DFT results

barium calcium oxide (BaCa5O6) (C2/m) was studied in HSE06, where its shortest Ca–neighbor distance in the first coordination shell equals 2.319 Å and its maximum first-shell bond length around calcium equals 2.511 Å.

titanite-type CaGe2O5 (C2/c) was studied in HSE06, where its shortest Ca–neighbor distance in the first coordination shell equals 2.288 Å and its maximum first-shell bond length around calcium equals 2.500 Å.